Within transition-state theory on rev-vdW-DF2//r2SCAN+rVV10, the reaction O-H* + InMe2(dmp) → O-InMe(dmp)* + CH4 (first ligand exchange; dmp = 3-dimethylaminopropyl) on hydroxylated α-Al2O3(0001), with 15.3 bridging OH per nm² (1.37 nm² cell) (remark: r2SCAN+rVV10 missed its lab check on barriers) is found to have a log_10 k(100 °C) for barrier crossing by the adsorbed reactant (k in s⁻¹) of 0.7, a log_10 k(200 °C) for barrier crossing by the adsorbed reactant (k in s⁻¹) of 3.2, a log_10 k(300 °C) for barrier crossing by the adsorbed reactant (k in s⁻¹) of 4.8 and a log_10 k(400 °C) for barrier crossing by the adsorbed reactant (k in s⁻¹) of 6.0. Hg-doped InAs (F-43m, 5.6×10²⁰ cm⁻³, 3.12% of In sites substituted) (periodically repeated neutral impurity, at the pure host's r2SCAN+rVV10 lattice constants, SOC not included) was studied in TASK on r2SCAN geometries (remark: not checked against measurements), where its EV − EF (undoped host with the same number of holes in jellium) equals 0.187 eV. The band of the antisymmetric N-C stretch of CH3 bonded to N (mixed with the rock of CH3 bonded to N; the higher in wavenumber of 2 such; 2 modes per cell) at the reacting site after the step Hf(NMe2)4 → Hf(NMe2)3* + NMe2* on pristine GaN(10-10) (supercell cross-section 1.0 nm²) was studied in r2SCAN+rVV10 (remark: not checked against measurements; the product may have lower forms), where its IR intensity per cell with the field normal to the surface equals 0.6 km/mol. Cd migration by the vacancy mechanism in RuAl (space group Pm-3m) (on Al's site, paired with a vacancy of Al) was studied in optB86b-vdW on r2SCAN geometries (remark: not checked against measurements; a structure wasn't relaxed in its final electronic state; an upper bound; activation energies built on it missed their lab check), where its activation energy for migration in three dimensions equals 3.36 eV and its peak energy of the highest impurity–vacancy exchange step, measured from the most strongly bound impurity–vacancy pair equals 3.36 eV. A Si dangling bond (backed by three Si, a centre of the Pb family) near the interface of SiO2 on Si0.75Ge0.25(110) strained to Si (0.9 Å into the Si0.75Ge0.25 from interface 1, total charge 0, reaction: Si• + H2S → Si-SH + H) was studied in HISS + transition-state theory with a kT/h prefactor (remark: one path at one site in one model; the bonds that change differ from those named; the released atom ends up bonded, not free; the products have a lower arrangement; not checked against measurements), where its log10 kr (s⁻¹, ZPE-corrected, T = 125 °C) equals 5.7 and its log10 kr (s⁻¹, ZPE-corrected, T = 400 °C) equals 8.9. Within HSE06-D3(BJ)//r2SCAN+rVV10, the reaction O-HfCl3* + H2O → O-HfCl2(OH)* + HCl (co-reactant's ligand exchange; following O-H* + HfCl4 → O-HfCl3* + HCl; the grafted Hf is bonded to one O and one OH of the surface) on amorphous InGaZnO4 with 6.9 OH groups per square nanometer (periodic surface cell, 1.16 nm²) (remark: r2SCAN+rVV10 missed its lab check on barriers; a higher saddle may lie on the way; one patch of a glass that a learned potential made; other bonds change too; the reference surface relaxed to a lower form; the saddle may be that of another motion) is found to have a barrier height referenced to the adsorbed state of 1.28 eV, an apparent activation energy (TS relative to the separated reactants) of 0.20 eV and an overall barrier height, largest energy difference between any state and a later, higher one, counting desorption of 1.54 eV. Within RPBE, Ag at the Σ5 symmetric tilt grain boundary with [001] tilt axis and (210) GB plane in bcc W (area per solute atom of 0.90 nm²) (remark: only its sign in r2SCAN was checked against measurements) is found to have a change in ideal work of separation per segregant atom, Rice-Wang thermodynamic model, segregant at its most favourable site on either fracture surface (negative if embrittling) of -2.05 eV. An O vacancy holding one H (charge 0; as H on metal; the missing O was bonded to 2 Ga; nearest metals Ga at 1.7 Å, Ga at 2.1 Å, Ga at 2.7 Å, Zn at 2.8 Å and Zn at 3.1 Å) in amorphous In-Ga-Zn oxide (In:Ga:Zn = 1:4:1) was studied in HSE06 on r2SCAN geometries (remark: not checked against measurements; a learned potential made the glass; it may ionize in a larger cell; this form is never the stable one in HSE06), where its standard deviation of the full EPR spectrum due to In, Ga and H hyperfine splittings equals 71.2 mT, its rms width of the whole ESR spectrum from In, Ga and H hyperfine coupling with the dominant nucleus omitted equals 36.5 mT and its fractional spin participation ratio in a supercell of approximately 170 atoms equals 0.048. Within transition-state theory on r2SCAN+rVV10, an individual cobalt atom adsorbed on the (100) surface of copper under an equibiaxial compressive strain of 3% (remark: not checked against measurements) is found to have a site-to-site jump frequency per path along the easiest direction at 25 °C of 1300 s⁻¹, a site-to-site jump frequency per path along the easiest direction at 100 °C of 100000 s⁻¹, a site-to-site jump frequency per path along the easiest direction at 250 °C of 1.5e+07 s⁻¹ and a site-to-site jump frequency per path along the easiest direction at 400 °C of 2.3e+08 s⁻¹. Within ωB97M-V/SMD//B3LYP-D4, the oxidative attack of H2O2 on the Si–Ge bond of the SiF3–Ge(GeH3)3 cluster model of SiGe in water (extra explicit H2O: 3, etchant: 1 mol/L, reaction type: multistep oxidation) (remark: this method missed its lab check; the change with temperature is unreliable; ωB97M-V's barriers for Ge and SiGe are far above those from measured etch rates) is found to have a Gibbs free energy barrier at 80 °C (largest rise from the reactants or any preceding minimum) of 79.2 kJ mol⁻¹ and a base-10 logarithm of the per-bond Eyring rate in s⁻¹ at 80 °C and an etchant concentration of 1 mol L⁻¹ of 1.2. the aqueous cleavage of the Si-H bond of Si-H at a corner of a ten-atom cage cut from silicon and capped with H, as on a (111) face (a cluster model of silicon) by HF with H3O⁺ (1 M pre-complexed etchant, +3 explicit H2O, direct reaction, no adduct formed) was studied in PBE0-D3(BJ)/SMD//B3LYP-D4 (remark: this method missed its lab check; the change with temperature is unreliable), where its decadic logarithm of the Eyring–Polanyi rate per bond in s⁻¹ at 80 °C with the pre-formed etchant complex at 1 mol dm⁻³ equals -8.8. the reaction CH3CH2OH* → CH2CH2OH* + H* on Mo(110) precovered with 3.6 PF3 per nm² (1.12 nm² cell) was studied in r2SCAN+rVV10//rev-vdW-DF2 (remark: not checked against measurements), where its ΔE of reaction with adsorbates at infinite separation equals -0.72 eV. Within rev-vdW-DF2//r2SCAN+rVV10, GaAs(110) + 13.3 Cl/nm² (adsorbed on the bare surface) (1.35 nm^2 surface supercell) (remark: a rebuilt layer, which a real surface needn't reach; r2SCAN+rVV10 missed its lab check on level shifts) is found to have an E_vac(modified) − E_vac(unmodified), each relative to the potential deep in the slab of 1.44 eV. Tc on Si's site in beta-Si3N4 (space group P63/m) (net spin 0 μB at charge -3 and 1 μB at charge -4, in a metastable form at charge -4) was studied in DD-r2SCAN + one-dimensional multiphonon theory with HSE06 coupling (remark: one charge is never the lowest (negative U); an unsure charge correction; the repulsion is overstated; such values missed their lab check badly, and real capture can be far faster), where its electron-capture cross section of the -3 charge state at 300 K, direct multiphonon process equals 1.3e-22 cm². SiCl2N(C(CH3)(NCH3))(CH3)* → Me-amd* + SiCl2* on the Co/Si-terminated CoSi2(110) surface (Me-amd: N,N'-dimethylacetamidinate) was studied in harmonic transition-state theory on rev-vdW-DF2 (remark: this method missed its lab check on barriers), where its log10 of the forward rate constant in s⁻¹ at 200 °C equals 10.9, its log10 of the forward rate constant in s⁻¹ at 300 °C equals 11.5, its log10 of the forward rate constant in s⁻¹ at 400 °C equals 11.9 and its log10 of the reverse reaction rate per site in s⁻¹ at unit coverages and 300 °C equals 9.3. polar orthorhombic (Pca21) ZrO2 with Sc on 6.25% of the cation sites, compensating vacancies on 1.56% of the O sites and uncompensated vacancies on 3.12% of the O sites (stress-free, one quasi-random Zr30Sc2O61 cell, lowest unconstrained path found for polarization reversal in 32 formula units) was studied in r2SCAN+rVV10 (remark: the saddle is unconfirmed), where its V‡ per cation site equals 33.64 Å^3 and its calculated Eg (at the transition state) equals 1.41 eV. Within LAK on r2SCAN geometries, an O atom (bonded to 2 Ga and 1 Zn; 2.82 Å from the defect) at interstitial H (charge +1; as a hydroxyl; nearest metals Ga at 2.4 Å, Zn at 2.6 Å, Zn at 2.9 Å, Ga at 3.2 Å and Zn at 3.2 Å) in amorphous Ga-Zn oxide (Ga:Zn = 1:1) (remark: such values missed their lab check; a learned potential made the glass; includes a lasting rearrangement of the glass) is found to have a nuclear quadrupole coupling constant C_Q of ¹⁷O of 5.16 MHz. Within r2SCAN ΔSCF on r2SCAN+rVV10 geometries, a Si atom (in SiH3; bonded to 3 H, and to 3 Ta of the surface; one of 2 alike) of the adsorbed product of the step Si2H6 → SiH3* + SiH3* on bare Ta(110) surface (surface coverage 0.81 nm⁻²) (remark: not checked against measurements; the product may have lower forms) is found to have a Si 2p3/2 CLS (reference: Si bonded to 3 H and Si in Si2H6 gas, adsorbate-free surface WF added) of -2.27 eV, an initial-state contribution to the Si 2p3/2 core-level shift relative to Si bonded to 3 H and Si in gas-phase Si2H6 (work function of the adsorbate-free surface added) of 0.91 eV and a screening contribution to the Si 2p3/2 binding energy shift with respect to Si bound to 3 H and Si in gaseous Si2H6 (adsorbate-free surface work function added) of -3.18 eV. Within PBE0-D3(BJ) on r2SCAN+rVV10 geometries, the reaction Si-O + HCl → Si-Cl + H-O of one molecule with one Si-O bond in amorphous SiO2 (low density) (one bond selected for low ETS, r = 1.62 Å, CN(attacked Si) = 4 O, CN(leaving O) = 2 Si, θ(Si–O–Si) = 129°) (remark: barely checked against measurements; the glass is a bond-switching model; probably about 0.2 eV too low, to judge by coupled cluster on molecules; the attacked bond doesn't fully break) is found to have an E(TS) − E(free molecule) − E(empty glass) of 0.65 eV and an Ea (from the molecule's lowest state next to the bond) of 0.99 eV. Within r²SCAN, tungsten carbide (space group P-6m2, #187) (WC-type crystal, 1D strain normal to (10-10), transverse cell dimensions held constant) is found to have a minimum acoustic wave modulus ρv_min² (18% strain in tension) of 54.2 GPa. The ligand transfer F* + BCl3 → Cl* + BFCl2, which hands Cl to a top Al atom (originally bonded to 3 N and 3 F) on AlN(0001) with 75 % F coverage relative to top-layer Al (1.33 nm^2 surface supercell) was studied in r2SCAN+rVV10 (remark: not checked against measurements; the polar slab has an unscreened field), where its initial-state adsorption energy E_ads (negative values indicate binding) equals -2.22 eV, its ΔE (separated reactants → separated products) equals -0.56 eV, its reaction energy before product desorption, relative to the separated reactants equals -2.39 eV and its product desorption energy equals 1.83 eV. Within B3LYP-D4/C-PCM, the first transition state in the aqueous cleavage of the Ge-O bond of Ge(OH)3-OH by water (3 further explicit waters, in pure water, associative path; at this point: Ge-O forms) is found to have an internuclear distance of the scissile Ge–O bond to the leaving group of 1.798 Å, an imaginary frequency magnitude of 45 cm^-1, an incipient Ge–O bond length of 2.474 Å and an angle between the incoming and leaving groups at the reaction center of 79 deg. Within r2SCAN+rVV10, the etch step (*Ge)2(*GeH)GeCl + HF(g) → (*Ge)2GeClF + *GeH2 (HF breaking the Ge-Ge dimer bond) on Ge(100)-(2×1), with one H on each dimer atom (1.28 nm² cell) is found to have a newly formed Ge–F bond distance in the product state of 1.77 Å and a newly formed Ge–H bond distance in the product state of 1.52 Å. the reaction CH3C(CH3)NCCH3* → CH3C(CH3)N* + CH3C* on Al-terminated NiAl(100) was studied in optB88-vdW//rev-vdW-DF2 (remark: not checked against measurements), where its ΔE of reaction with adsorbates at infinite separation equals -0.99 eV.